amorphous oxide with a metal composition of In:Ga:Zn = 3:2:1, Ga atom (bonded to 4 O; to 5 O without the defect; 2.04 Å from the defect) at an O vacancy (charge +2; the missing O was bonded to 2 In, 1 Ga and 1 Zn; nearest metals Ga at 2.0 Å, In at 2.1 Å, Zn at 2.2 Å, In at 2.2 Å and In at 3.4 Å) by r²SCAN (remark: such values missed their lab check; a learned potential made the glass; the sign means little, as η is near 1) → NQCC C_Q for Ga-71 -24.6 MHz, electric field gradient asymmetry parameter 0.91
h-BN (No. 194), C atom occupying a B lattice site neighboring an Al atom occupying a B lattice site, at the measured lattice, charge -1, atom: Al with 3 N at 1.81 to 1.87 Å and 1 B at 2.18 Å, part of the defect by PBEsol ΔSCF on r2SCAN geometries (remark: such values missed their lab check, which had only other elements) → Al 2p core-level binding energy shift relative to substitutional Al on the B site in charge state 0 -1.92 eV
InN (P63mc) with O on 2.78% of the N sites (8.9×10²⁰ cm⁻³), periodic array of neutral dopants, at the undoped r2SCAN lattice, no spin-orbit coupling by HSE06 on r2SCAN geometries (remark: this method missed its lab check) → theoretical band gap change of the undoped host at the same electron concentration in a jellium background -0.088 eV, optical bandgap increase of the undoped host with as many excess electrons in a homogeneous neutralizing background 1.678 eV, optical effective mass for the same electron doping modelled by a uniform neutralising background instead of dopants 0.381 m_e, unscreened plasma frequency of the undoped host with the same number of electrons in a jellium background 1.80 eV
hydroxylated (0001) surface of wurtzite ZnO with 5.6 bridging OH groups per nm², surface Zn atom (bonded to 4 O, and to O of the adsorbate; 1.2 Å below the adsorbate-free surface's top heavy atom; one of 2 alike) beside intact adsorbed hexafluoroacetylacetone (enol), coverage 0.92 per nm² by r2SCAN ΔSCF on r2SCAN+rVV10 geometries (remark: its lab check passed, but had no case like this; the slab has an unscreened polarization field; the slab's own field lowers the top's lines by roughly 0.2 eV against the substrate's; its calibration, in a metal, may not carry over; a bond of the surface opens) → Zn 2p3/2 core-level binding energy (CLBE, from the surface's pre-adsorption vacuum level, aligned to one measured peak) 1024.27 eV
gaseous BMe2(OH), name: hydroxydimethylborane by binary-encounter-Bethe (BEB) theory on G0W0 levels//ωB97X-D3(BJ) (remark: not checked against measurements) → electron-impact TICS at 100 eV 9.89 Å², electron-impact TICS at 200 eV 7.95 Å², electron-impact TICS at 500 eV 4.70 Å², electron-impact TICS at 1000 eV 2.86 Å²
amorphous phase of Zr2Al2O7, reaction Zr-O + H2 → Zr-H + H-O of one molecule with one Zr-O bond, at one 2.21 Å bond picked as typical, with the attacked Zr bonded to 7 O, and the leaving O to 2 Al and 1 Zr at angles of 97° and 139° to the bond by PBE0-D3(BJ) on r2SCAN+rVV10 geometries (remark: a learned potential made the glass; the attacked bond doesn't fully break; a higher saddle may lie on the way) → theoretical transition-state band gap at Γ 5.58 eV
amorphous In-Zn oxide (In:Zn = 5:1), O atom (bonded to 3 In; 3.78 Å from the defect) at interstitial H (charge +1; as a hydroxyl; nearest metals In at 2.4 Å, In at 2.6 Å, Zn at 2.8 Å, In at 2.8 Å and In at 2.8 Å) by r²SCAN (remark: not checked against measurements; a learned potential made the glass; without the cell's charged background, about 0.2 eV higher per unit of positive charge; with the core hole its sign may differ) → O 1s BE shift (initial state only) vs. mean O BE of the defect-free film 0.04 eV, initial-state O 1s core-level binding energy shift relative to the same atom in the defect-free structure 0.27 eV
amorphous In-Zn oxide (In:Zn = 1:3), O atom (bonded to 4 Zn; 3.08 Å from the defect) at an O vacancy (charge +2; the missing O was bonded to 1 In and 3 Zn; nearest metals Zn at 2.2 Å, Zn at 2.2 Å, In at 2.6 Å, Zn at 2.6 Å and Zn at 3.5 Å) by r²SCAN (remark: such values missed their lab check; a learned potential made the glass) → ¹⁷O QCC (C_Q) 3.21 MHz, electric field gradient asymmetry parameter 0.64
CH3CH2CH2CH* → CH3CH2CH2C* + H*, Al/Cu-terminated θ-CuAl2(101) by RPBE//rev-vdW-DF2 → activation energy from the adsorbed reactant 1.22 eV
adsorbate-free RuO2(110), ordered monolayer of the carboxylic acid C9H18O2 (R-COOH → RCOO* + H*, R = octyl, H* on a surface anion), 5.1 molecules per nm², 2 per cell by rev-vdW-DF2 (remark: this kind of calculation missed its lab check; r2SCAN+rVV10's magnetism here may be an artefact; such changes were mostly too negative; not every molecule is bonded to the surface; protons moved, so the layer isn't quite the equation's product; without spin, though the layer may be magnetic) → work function difference (coated minus uncoated) -1.30 eV
wurtzite GaN (No. 186), Fe atom occupying a Ga lattice site neighboring a Be atom occupying a Ga lattice site, charge 0, spin 3, about C1 symmetry, nucleus: N with 3 Ga at 1.94 Å, 3.83 Å from the atom with the most spin by r2SCAN on HSE06 geometries (remark: a state with opposed spins is lower; not HSE06's ground state; in a test radical the isotropic part was over 25% off the all-electron value) → isotropic hyperfine parameter A_iso of ¹⁴N 8.69 MHz, axial part b of the ¹⁴N hyperfine interaction (A∥ = a_iso + 2b) 5.81 MHz
In2O3 (amorphous), O atom (bonded to 4 In at 2.10 to 2.39 Å), defect-free, quenched sample 5 by LAK on r2SCAN geometries (remark: such values missed their lab check; a learned potential made the glass) → ¹⁷O QCC (C_Q) 2.01 MHz